At the HSE06 ΔSCF on r²SCAN+rVV10 geometries level, a surface Ga atom (bonded to 4 O; 0.1 Å below the adsorbate-free surface's top heavy atom; one of 2 alike) beside reacted B2H6 (split into B2H5 (on O) and H (on Ga)) on pristine (010) facet of β-phase Ga<sub>2</sub>O<sub>3</sub> (coverage 0.73 per nm²) (remark: its lab check passed, but had no case like this; the surface is metastable, as it has a lower form; other products may be lower) shows a ΔBE(Ga 2p3/2) vs. the substrate peak of 0.12 eV.

At the r2SCAN level, a Ga atom (bonded to 4 O; 3.43 Å from the defect) at an O vacancy (charge +2; the missing O was bonded to 1 In, 1 Ga and 1 Zn; nearest metals In at 2.3 Å, Zn at 2.7 Å, Zn at 2.7 Å, Ga at 3.2 Å and Ga at 3.4 Å) in amorphous InGaZnO_x (In/Ga/Zn molar ratio 4/2/3) (remark: such values missed their lab check; a learned potential made the glass; includes a lasting rearrangement of the glass) shows a gallium-71 quadrupolar coupling C_Q of 19.4 MHz and an asymmetry η<sub>Q</sub> of the quadrupole coupling tensor of 0.72.

At the rev-vdW-DF2 level, a bilayer of ZrSSe (Se-Zr-S from the bottom) on ZrS2 in AbC AbC stacking (sites lettered from the bottom, anions in capitals, strained to a common lattice) (remark: not checked against measurements) shows a valence band edge referenced to the upper vacuum level of -5.953 eV and an E<sub>CBM</sub> w.r.t. the vacuum above the top surface of -5.461 eV.

At the r²SCAN+rVV10 level, the band of the rock of CH3 bonded to C (mixed with the C-C stretch of CH3 bonded to C; the 3rd highest in wavenumber of 5 such; 4 modes per cell) at the reacting site after the step O-SiMe3* + [AlMe2(OiPr)]2 → O-Al2Me3(OiPr)2* + SiMe4 (earlier: SiMe3(NMe2) binds at O-H and loses NMe2 as HNMe2) on α-cristobalite SiO2(101) with 4.9 single silanols per nm² (1.6 nm² cell) (remark: such values missed their lab check in r2SCAN+rVV10; the product may have lower forms) shows a harmonic vibrational frequency of the band's lowest mode of 929 cm^-1 and a ν̃_harm of the band's highest-wavenumber component of 943 cm^-1.

According to RPBE//rev-vdW-DF2, Cu(acac) adsorbed on Al/Cu-terminated θ-CuAl2(101) (acac: acetylacetonate) (remark: the same calculation in rev-vdW-DF2 missed its lab check; some starts fell apart, so it may be short-lived) has a formation energy relative to Cu(s), CH<sub>4</sub>(g), H<sub>2</sub>O(g) and H<sub>2</sub>(g) of 5.28 eV.

According to rev-vdW-DF2//r²SCAN+rVV10, the ligand transfer F* + SiCl3(CH3) → Cl* + SiFCl2(CH3), which hands Cl to a top Zr atom (originally bonded to 6 F) on β-ZrF<sub>4</sub>(-111) surface (1.80 nm² cell) (remark: r2SCAN+rVV10 missed its lab check on barriers) has an intrinsic barrier from the adsorbed state of 0.94 eV, a relative energy of the transition state, with the separated reactants as zero of 0.49 eV, a reverse barrier height referenced to the adsorbed products of 1.15 eV and an overall barrier including desorption (largest rise from any state to a later one) of 0.94 eV.

At the HSE06 level, the P–vacancy complex (P<sub>Si</sub>–v<sub>Si</sub>) in tetragonal zirconium silicate (ZrSiO<sub>4</sub>) [#141] (charge 0, spin 1/2, about Cs symmetry, nucleus: Si with 4 O at 1.62 to 1.64 Å, 3.38 Å from the atom with the most spin) (remark: the isotropic part lacks core polarization) shows an isotropic ²⁹Si hyperfine parameter A<sub>iso</sub> of 0.24 MHz and a ²⁹Si anisotropic HFCC A<sub>aniso</sub> (A∥ = A<sub>iso</sub> + 2A_aniso) of -0.38 MHz.

At the r2SCAN level, Al on In's site next to N on O's site in bixbyite In2O3 [Ia-3] (charge 0, C1 symmetry, local vibrational mode: the 3rd highest of 3, in a phonon gap) (remark: its lab check passed, but had no case like this) shows a mode frequency (harmonic) of 275 cm^-1, a harmonic wavenumber after ¹⁴N → ¹⁵N isotopic substitution at the defect N atom of 275 cm^-1 and a harmonic wavenumber after ¹⁶O → ¹⁸O isotopic substitution of one oxygen atom 2.01 Å from the defect's aluminum of 271 cm^-1.

According to HSE06 ΔSCF on r²SCAN+rVV10 geometries, a surface O atom (bonded to 2 H and Zn; donating an H bond to Cl, donating an H bond to O; 0.6 Å above the adsorbate-free surface's top heavy atom) beside reacted HCl (split into Cl (on Zn) and H (on O)) on hydroxyl-terminated wurtzite ZnO(0001) with bridging OH at a surface density of 5.6 nm⁻² (coverage 0.92 per nm²) (remark: its lab check passed, but had no case like this; the slab has an unscreened polarization field; the slab's own field lowers the top's lines by roughly 0.2 eV against the substrate's; other products may be lower) has an O 1s binding energy (referenced to the vacuum level of the adsorbate-free surface, calibrated to one measured line) of 536.35 eV and a ΔBE(O 1s) vs. the substrate peak of 3.24 eV.

At the HSE06 level, B on Si's site next to Sc on Si's site in 4H-SiC [P63mc] (in its lowest form at each charge) (remark: the pair may not be bound; not checked against measurements) shows a lowest principal value of the elastic dipole tensor for q = -2, E<sub>F</sub> = E<sub>VBM</sub> (positive = expansive) of 4.8 eV, a second-largest principal value of the elastic dipole tensor P<sub>ij</sub> at q = -2 with the Fermi level at the valence band edge (positive sign for expansion) of 4.9 eV and a P<sub>max</sub>(q = -2, E<sub>F</sub> = E<sub>VBM</sub>), largest eigenvalue of the elastic dipole tensor (positive = expansion) of 6.5 eV.

At the r²SCAN with semicore states level, an O atom (bonded to 4 Zn at 1.96 to 2.01 Å) in a-Ga-Zn-O (cation ratio Ga:Zn = 1:5) (defect-free, quenched sample 5) (remark: such values missed their lab check; a learned potential made the glass) shows a ¹⁷O quadrupole coupling C_Q (eQV_zz/h) of 1.01 MHz.

At the HSE06 level, a Si dangling bond (backed by three Si, a centre of the Pb family) near the interface of SiO<sub>2</sub>/Si(001) (model 3) (0.9 Å into the Si from interface 1, total charge 0, reaction: Si-H + NH3 → Si-NH2 + H2) (remark: one path at one site in one model; not checked against measurements) shows an energy of the initial state with respect to a lone neutral passivated site and a free NH<sub>3</sub> molecule of 0.20 eV, an E(TS) w.r.t. isolated passivated site (q = 0) + gas-phase NH<sub>3</sub> of 1.50 eV and a product-state energy referenced to the isolated neutral passivated defect and gaseous NH<sub>3</sub> of 0.44 eV.

At the r²SCAN ΔSCF level, the Be–C complex (Be<sub>B</sub>–C<sub>B</sub>) in zinc blende boron nitride (charge 0, atom: N with 1 C at 1.46 Å, 2 B at 1.56 to 1.57 Å and 1 Be at 1.68 Å, 1.5 Å from the defect) (remark: such values missed their lab check) shows an E<sub>B</sub>(N 1s) − E<sub>B</sub>(N 1s, perfect crystal) of 0.27 eV, an initial-state contribution to the N 1s core-level shift relative to the perfect crystal of 0.24 eV and a core-hole screening component of the nitrogen 1s XPS chemical shift vs. the defect-free crystal of 0.03 eV.

According to optB88-vdW on rev-vdW-DF2 geometries, an ordered monolayer of the thiol C11H25NS (R-SH → RS* + H*, R = 11-aminoundecyl, H* on a surface anion) on pristine m-ZrO<sub>2</sub>(-111) (2.25 molecules per nm², 1 per cell) (remark: not checked against measurements) has a SAM formation energy per molecule vs the unfunctionalized surface and gas-phase precursor (negative if exothermic) of -2.82 eV.

According to r²SCAN + harmonic transition-state theory, an N dangling bond bonded to two Al and one Ga, close to the interface of Si<sub>3</sub>N<sub>4</sub> on polar Al<sub>0.25</sub>Ga<sub>0.75</sub>N faces (0.8 Å into the Al0.25Ga0.75N from interface 2, the N face, (000-1), of Al0.25Ga0.75N against Si3N4, total charge 0, reaction: N-H → bare N + H on a nearby anion) (remark: one path at one site in one model; only H's modes are counted; no tunnelling; not checked against measurements) has a forward H/D kinetic isotope effect at 125 °C of 3.8, a forward H/D kinetic isotope effect at 400 °C of 2.4, a k<sub>r</sub>,H/k<sub>r</sub>,D at 125 °C of 3.8 and a k<sub>r</sub>,H/k<sub>r</sub>,D at 400 °C of 2.3.

At the HSE06 level, Pca2₁ Hf<sub>0.5</sub>Zr<sub>0.5</sub>O<sub>2</sub> with Ga on 3.12% and P on 3.12% of the cation sites (stress-free, one quasi-random Hf15Zr15GaPO64 cell) (remark: not checked against measurements) shows a bulk modulus K (VRH) of 181 GPa and a Hill shear modulus, G<sub>H</sub> of 92 GPa.